Simulation summary

crystal, symmetry, system, method, remark, result
low-density a-InGaZnO4 model with ρ = 4.75 g·cm⁻³, -, "O atom (of a hydroxyl; neighbours Ga at 1.96 Å (which has 4 O), In at 2.23 Å (5 O), Zn at 2.25 Å (4 O); H at 0.969 Å; 0.97 Å from the defect) at interstitial H (charge -1; as a hydroxyl; nearest metals Ga at 2.4 Å, Zn at 2.6 Å, In at 2.6 Å, Ga at 3.0 Å and Ga at 3.1 Å)", HSE06 on r2SCAN geometries, "such values missed their lab check; a learned potential made the glass; metals trap two of the electrons, and in HSE06 such forms are almost never as stable as charge +1; includes a lasting rearrangement of the glass", NQCC C_Q for ¹⁷O -7.01 MHz; quadrupolar asymmetry 0.61
diamond cubic Si, #227, "v_Si–As_Si complex, spin magnetic moments of 1 and 0 μB in charge states 0 and -1, respectively", r2SCAN + one-dimensional multiphonon theory with HSE06 coupling, "the spin is unsure; a lower electronic state was found; such values missed their lab check badly, and real capture can be far faster", "direct non-radiative multiphonon capture cross-section for electrons at room temperature, defect initially in charge state 0 2.9e-14 cm²"
conversion of Ru(PF3)* to PF3* and Ru* on the phosphorus-covered (5.9 atoms/nm²) (0001) face of ruthenium, -, slab area 1.02 × 10⁻¹⁴ cm² per cell, r2SCAN+rVV10//rev-vdW-DF2, "the same calculation in rev-vdW-DF2 missed its lab check on clean surfaces' barriers; the surface itself rearranges; the barrier may be too low, as DFT didn't follow the whole path; the clean surface's value is doubtful", "change in transition-state energy from the clean surface, with both energies relative to the gas 0.35 eV"
"amorphous mixed oxide of indium, gallium and zinc in the atomic proportions 1:3:2", -, "In atom (neighbours O at 2.04, 2.10, 2.13 and 2.25 Å; nearest metal Ga at 3.07 Å; 2.04 Å from the defect) at an O vacancy (charge +1; the missing O was bonded to 2 In, 1 Ga and 1 Zn; nearest metals In at 2.0 Å, In at 2.0 Å, Ga at 2.2 Å, Zn at 2.5 Å and Zn at 3.6 Å)", LAK on r2SCAN geometries, a learned potential made the glass; this form is never the stable one in HSE06, s-orbital spin population in the atom's PAW sphere 0.033 electrons; p-orbital spin population in the atom's PAW sphere 0.027 electrons; d spin density integrated over the atom's PAW sphere 0.005 electrons
"slab model of the orthorhombic Pbcn HfO2 (100) surface (free-standing, 6 cation layers)", -, "O exchanged for NH on both surfaces at 1 per 30 Å² each, indexed to lattice parameters 4.9, 5.7 and 5.2 Å", r2SCAN on r2SCAN+rVV10 geometries, not checked against measurements; sensitive to the arrangement of H, vacuum-level difference ΔE_vac between the two sides (absolute value) 0.00 eV
a free-standing (100) film of 7 cation layers cut from antipolar orthorhombic (Pbca) ZrO2, -, "indexed on a 10.1 × 5.3 × 5.1 Å cell, bare", r2SCAN+rVV10, not checked against measurements; the k-mesh can miss a band edge, "EA (bulk band edge, higher-vacuum-level surface) 3.45 eV; electron affinity (EA) based on the bulk conduction band edge, on the side where the vacuum level is lower 3.34 eV"
surface step AlF* + H* → Al* + HF* on the Al/Co-terminated CoAl(110) surface, -, -, harmonic transition-state theory on RPBE//rev-vdW-DF2, -, "log10 of the forward rate constant in site⁻¹ s⁻¹ at 200 °C and unit coverages -15.3; log10 of the forward rate constant in site⁻¹ s⁻¹ at 300 °C and unit coverages -10.2; log10 of the forward rate constant in site⁻¹ s⁻¹ at 400 °C and unit coverages -6.7; 300 °C reverse rate constant per site at unit coverages, log10(k/s⁻¹) 12.5"
gaseous SrF, -, name: strontium monofluoride, binary-encounter-Bethe (BEB) theory on Hartree-Fock orbitals with an ωB97M-V threshold, not checked against measurements, Maxwellian EII rate coefficient at kT_e = 2 eV 4.1e-15 m³/s; Maxwellian EII rate coefficient at kT_e = 3 eV 1.3e-14 m³/s; Maxwellian EII rate coefficient at kT_e = 5 eV 3.5e-14 m³/s; Maxwellian EII rate coefficient at kT_e = 10 eV 8.5e-14 m³/s
aqueous cleavage of the Si-Si bond of SiH(OH)-SiH2 in the ring SiH(OH)(SiH2)3 (a cluster model of amorphous silicon) by OH⁻, -, "3 added explicit waters, c(etchant) = 1 mol/L, along the associative path", r2SCAN-D4/SMD//B3LYP-D4, this method missed its lab check; the change with temperature is unreliable, base-10 logarithm of the per-bond Eyring rate in s⁻¹ at 80 °C and an etchant concentration of 1 mol L⁻¹ 4.8
a vacancy of Ta in amorphous Ru50Ta50, -, mean over sites, RPBE on r2SCAN geometries, not checked against measurements; a learned potential made the glass; only 2 sites gave a value; sites were chosen for an easy hop of the host's atom, barrier for a nearby tantalum atom to jump into the vacant site 0.78 eV
Cl abstraction from adsorbed cyclo[CH(SiCl)CHCHCHCH] giving adsorbed cyclo[CH(Si)CHCHCHCH] and adsorbed Cl on Si-terminated C54-TiSi2(111), -, -, harmonic transition-state theory on optB88-vdW//rev-vdW-DF2, the same calculation in rev-vdW-DF2 missed its lab check on barriers, "base-10 logarithm of the forward reaction rate constant in s⁻¹ at 200 °C 3.3; base-10 logarithm of the forward reaction rate constant in s⁻¹ at 300 °C 4.6; base-10 logarithm of the forward reaction rate constant in s⁻¹ at 400 °C 5.5; 300 °C reverse rate constant per site at unit coverages, log10(k/s⁻¹) 8.5"
"thermal ALD of NiAl on Al/Ni-terminated NiAl(110) from Ni(Me-amd)2, then Al(N(CH3)2)3, then H2", -, "doses: 10 Pa for 2 s then 100 Pa for 10 s then 100 Pa for 10 s, with 5 s purges, Me-amd: N,N'-dimethylacetamidinate", a mean-field microkinetic model on r2SCAN+rVV10//rev-vdW-DF2 (worse than guessing on published processes), "this model missed its lab check; growth from the precursor alone may be false; the precursor already loosens a ligand as it lands; the model has no sink for the precursor's carbon, so any that stays limits growth; unlimited, CVD-like growth from an endless supply of gas, off the film's composition, with solid AlN favoured; the amount may depend on the film's assumed reach", net Al deposition per ALD cycle at 400 °C 35 atoms/nm²; net Ni deposition per ALD cycle at 400 °C 13 atoms/nm²
gas-phase dissociative electron attachment e⁻ + Al(OMe)3 → Al(OMe)2 + OCH3⁻, -, -, PBE0-D3(BJ)//ωB97X-D3(BJ), not checked against measurements, reaction threshold energy from thermochemistry at 0 K 3.21 eV
gas-phase reaction GaH3 + H2O → GaH2(OH) + H2, -, -, ωB97M-V//PBE0-D3(BJ), not checked against measurements, "reaction enthalpy change, ΔH_rxn (298 K) -51.5 kJ mol⁻¹; reaction Gibbs energy, ΔrG, at T = 298 K and p = 1 bar -47 kJ mol⁻¹; reaction Gibbs energy, ΔrG, at T = 500 K and p = 1 bar -45 kJ mol⁻¹; reaction Gibbs energy, ΔrG, at T = 700 K and p = 1 bar -45 kJ mol⁻¹"
pristine (0001) facet of β-phase Si3N4, -, "surface Si atom (bonded to 3 N, and to N of the adsorbate; 0.2 Å below the adsorbate-free surface's top heavy atom) beside intact adsorbed HNMe2, surface coverage 0.67 nm⁻²", r2SCAN ΔSCF on r2SCAN+rVV10 geometries, "its lab check passed, but had no case like this; the surface is metastable, as it has a lower form", "Si 2p3/2 core ionization energy (relative to the vacuum level of the surface with no adsorbate, calibrated using one experimental peak) 106.87 eV; EB(Si 2p3/2) − EB(substrate Si 2p3/2) 0.06 eV; initial-state part of BE(Si 2p3/2) − BE(substrate Si 2p3/2) 0.01 eV; Si 2p3/2 core-level shift from the substrate line (final-state part only) 0.05 eV"
Heusler YPd2Sn, -, r2SCAN lattice parameters and atomic positions, DFT (PBEsol), the lattice has imaginary phonons at 295 K in one or more functionals, average Fermi velocity 5.69 ×10⁵ m/s
Si36O75H6 model of amorphous SiO2 with a 1:6 OH-to-Si ratio, -, "reaction Si-OH + HCl → Si-Cl + H2O of one molecule with one Si-OH bond, at one 1.62 Å bond picked as typical, with the attacked Si bonded to 4 O, and the leaving O to 1 H and 1 Si at an angle of 114° to the bond, before the molecule comes", r2SCAN+rVV10, the glass is a bond-switching model, QTAIM charge of the attacked Si center 3.25 e; atoms-in-molecules (AIM) net charge of the leaving oxygen -1.46 e
gas-phase abstraction Pt(CH3)2(cod) + H → Pt(CH2)(CH3)(cod) + H2, -, "cod: 1,5-cyclooctadiene", PW6B95-D3(BJ)//ωB97X-D3(BJ), the same calculation in ωB97M-V missed its lab check on transition metals' reaction enthalpies, enthalpy change from reactants to products at 298 K -30.3 kJ mol⁻¹
native copper oxide modeled as Cu2O(100) with 5.6 bridging OH nm⁻², -, "reaction O-H* + CoCp2 → O-Co(C5H5)* + CpH (CoCp2 = bis(cyclopentadienyl)cobalt), cell footprint 1.43 nm², gas pressure set to 10 Pa", transition-state theory on r2SCAN+rVV10, this method missed its lab check on sticking probabilities; a spin crossing wasn't calculated, "Ea(from adsorbed state, 250 °C) in the Arrhenius rate law 1.07 eV; log10 of the forward prefactor in s⁻¹ at 250 °C, with the adsorbed state as the initial state 11.6; base-10 logarithm of the unimolecular rate constant from the adsorbed state in s⁻¹ at 250 °C 1.3; common logarithm of the rate coefficient for the reverse process (per second) at 250 °C 8.4; log10 of the reactive sticking coefficient at 250 °C -9.0"
H3PO4-promoted aqueous-phase hydrolysis of the Si-O linkage in the SiF3-OSi(OH)3 cluster representing SiO2, -, "3 added explicit waters, c(etchant) = 1 mol/L, along the associative path", r2SCAN-D4/SMD//B3LYP-D4, this method missed its lab check, "relative Gibbs energy of the post-reaction complex (25 °C, separated reactants as zero) 12.1 kJ mol⁻¹"
gaseous BEt2Cl, -, name: chlorodiethylborane, CCSD(T)//ωB97X-D3(BJ), not checked against measurements; the ion is at best metastable, adiabatic EA -0.31 eV; vertical electron detachment energy of the anion 0.53 eV
CH3C(CH2)CH3(ads) on RhAl(110) with Al/Rh termination, -, -, detailed balance with unit sticking on optB88-vdW//rev-vdW-DF2, the same calculation in rev-vdW-DF2 missed its lab check on binding energies, log10(k_des/s⁻¹) at 200 °C 8.4; log10(k_des/s⁻¹) at 300 °C 10.0; log10(k_des/s⁻¹) at 400 °C 11.0
clean RuAl(110), -, "C atom (bonded to 3 H and C; one of 2 alike) of intact adsorbed acetone, surface coverage 1.00 nm⁻²", PBEsol ΔSCF on r2SCAN+rVV10 geometries, "its lab check passed, but had no case like this", C 1s core-level binding energy relative to EF (calibrated against one experimental peak) 284.52 eV
gas-phase dissociative electron attachment e⁻ + NMe2Pr → CH2NMe2 + C2H5⁻, -, "parent molecule: N,N-dimethylpropylamine", B2GP-PLYP-D3(BJ)//ωB97X-D3(BJ), not checked against measurements, reaction threshold energy from thermochemistry at 0 K 3.58 eV
gas-phase protolysis Rh(cod)Cp + N2H4 → Rh(NH2NH)(cod) + CpH, -, "cod: 1,5-cyclooctadiene", ωB97M-V//ωB97X-D3(BJ), -, "κ_Eckart (highest TS, 100 °C) 1.1; κ_Eckart (highest TS, 200 °C) 1.1; κ_Eckart (highest TS, 300 °C) 1; κ_Eckart (highest TS, 400 °C) 1"
AlN(0001) with 0.75 ML OH and 0.25 ML H2O on the top-layer Al atoms, -, "band of the O-H stretch of hydrogen-bonded OH bonded to Al (one mode per cell), computational cell 1.0 nm² in area", r2SCAN+rVV10, not checked against measurements; the slab has an unscreened polarization field; noisy force constants, "integrated IR absorption intensity per cell, polarised along the surface normal 7.3 km/mol"
OH-covered SiO2 (101) surface (α-cristobalite model) with 4.9 (Si-O)3Si-OH groups per nm², -, "etch step (*NH)(*O)2SiF + H(g) → (*O)2SiHF + *NH• (H• breaking the Si-N back bond, from the Si side; NH in place of one of the site's O neighbours), periodic surface cell, 1.63 nm² in area", ωB97M-V//r2SCAN+rVV10, r2SCAN+rVV10 missed its lab check on barriers; semilocal DFT tends to lower or remove radicals' barriers; the saddle may be that of another motion, barrier height measured from the adsorbed state 1.66 eV; ETS − E_separated reactants 1.68 eV; overall barrier (largest rise from any state to a later one) 1.68 eV
CsCl-type LuHg, -, r2SCAN lattice parameters and atomic positions, r2SCAN + SOC + Boltzmann transport with a constant mean free path, the same calculation in r2SCAN missed its lab check, low-field ordinary Hall constant at 295 K (positive if hole-like) 0.671 ×10⁻¹⁰ m³/C
CH3O adlayer on Si-terminated Mo5Si3(110), -, slab area 1.01 × 10⁻¹⁴ cm² per cell, RPBE//rev-vdW-DF2, not checked against measurements; the surface itself rearranges; at best metastable in rev-vdW-DF2, "coverage-dependent average formation energy per adsorbate, θ = 11.9 nm⁻², relative to CH4, H2O and H2 in the gas phase 1.84 eV"
polar orthorhombic (Pca21) Hf0.5Zr0.5O2 with La on 12.5% of the cation sites and W on 6.25% of the cation sites, -, "stress-free, one quasi-random Hf13Zr13La4W2O64 cell", DFT (r2SCAN), -, "orientationally averaged static dielectric constant, clamped cell 30.3; εa at fixed strain (static, long axis) 22.3; static dielectric tensor component ε22 at constant strain 36.9; εc at fixed strain (static, polar axis) 31.8"
amorphous In-Ga-Zn oxide (In:Ga:Zn = 1:2:1), -, "Ga atom (neighbours O at 1.85, 1.91 and 1.93 Å; nearest metal Zn at 2.96 Å; 1.78 Å from the defect) with the most spin in its sphere at an O vacancy (charge +1; the missing O was bonded to 1 In and 2 Ga; nearest metals Ga at 1.8 Å, Ga at 2.3 Å, In at 3.3 Å, In at 3.3 Å and Ga at 3.5 Å)", LAK on r2SCAN geometries, a learned potential made the glass; this form is never the stable one in HSE06, s-orbital spin population in the atom's PAW sphere 0.185 electrons; p-orbital spin population in the atom's PAW sphere 0.129 electrons; d spin density integrated over the atom's PAW sphere -0.005 electrons
reaction Ru(tmm)(CO)3* → Ru(CH2C(CH)CH2)(CO)3* + H* on Ru/Si-terminated CsCl-type RuSi(110), -, tmm: trimethylenemethane, optB88-vdW//rev-vdW-DF2, "the same calculation in rev-vdW-DF2 missed its lab check; the barrier may be too low, as DFT didn't follow the whole path", barrier height from the adsorbed reactant to the transition state 1.00 eV; apparent activation energy relative to the gas-phase reactant 0.44 eV